DFT results

We ran r2SCAN+U on monoclinic NaCo4O5 [Pm, No. 6] and found that its computed E_gap is 1.6 eV.
When monoclinic SrMgP2O7 [P21/c, No. 14] is calculated with r²SCAN, the computed E_gap is 6.3 eV.
We ran GGA-PBE on orthorhombic YPtAl [Pnma, No. 62] and found that its computed E_gap is 0.0 eV.
When triclinic Lu4Sn3O12 [P-1, No. 2] is calculated with an optimally tuned hybrid with spin-orbit coupling, the computed E_gap is 5.0 eV.
We ran r²SCAN on tetragonal LuReOsSi2 [I-4m2, No. 119] and found that its computed E_gap is 0.0 eV.
As measured, Cu2ZnGeS4 (I-42m) has a band gap of 2.25 eV (stannite, 300 K, direct). When stannite Cu2ZnGeS4 [I-42m] is calculated with HSE, the computed E_gap is 1.6 eV.
We ran HSE on triclinic U3O7(OH)4 [P1, No. 1] and found that its computed E_gap is 4.2 eV.
When HfTa2Ru2B2 [Cmmm] is calculated with r²SCAN, the computed E_gap is 0.0 eV.